Computed values

Sc(0001) on a SiO2(111) (α-cristobalite structure) substrate; r2SCAN+rVV10 with HSE06 band edges; n-type SBH 2.01 eV
intermetallic V6IrGa (space group Amm2), 193Ir Mössbauer parameters; r2SCAN meta-GGA; Ir quadrupole splitting -1.54 mm/s; principal EFG component V_zz at the Ir site -9.94 ×10²¹ V/m²; EFG asymmetry parameter η at the Ir site 0.16
LaNiTeO6 (space group C2); r2SCAN+U; square root of the a-axis mean-square displacement of Te at 298 K 0.059 Å; rms displacement u_rms of Te along [010] at T = 298 K 0.058 Å; rms vibrational amplitude of tellurium in the c direction at 298 K 0.067 Å; square root of the a-axis mean-square displacement of O at 298 K 0.086 Å; rms displacement u_rms of O along [010] at T = 298 K 0.087 Å; rms vibrational amplitude of oxygen in the c direction at 298 K 0.091 Å
intermetallic BaScPt (space group P4/nmm); r2SCAN+rVV10; PDOS(E_F) of barium 5d orbitals per eV per atom of Ba 0.82; PDOS(E_F) of scandium 3d orbitals per eV per atom of Sc 0.85; PDOS(E_F) of platinum 5d orbitals per eV per atom of Pt 0.089